Simulation summary

## CdS (space group P63mc), wurtzite structure, in shear on (10-10) along [-12-10], other stresses relaxed
r2SCAN results
deformation energy (21% strain in shear): 49.3 meV atom⁻¹
deformation energy (24.5% strain in shear): 63.7 meV atom⁻¹
deformation energy (26.3% strain in shear): 71.4 meV atom⁻¹
deformation energy (28% strain in shear): 78.3 meV atom⁻¹
deformation energy (29.8% strain in shear): 85.4 meV atom⁻¹
deformation energy (31.5% strain in shear): 92.3 meV atom⁻¹